DFT results

According to B3LYP-D4/C-PCM with 12 explicit outer waters, [Ni(NH₃)₃(H₂O)₃]²⁺(aq) (octahedral coordination, spin triplet) has a mean bond length from Ni to ammonia of 2.103 Å, a mean bond length from Ni to water of 2.158 Å, a number of hydrogen bonds donated to the outer waters of 7 and a number of hydrogen bonds accepted from the outer waters of 3.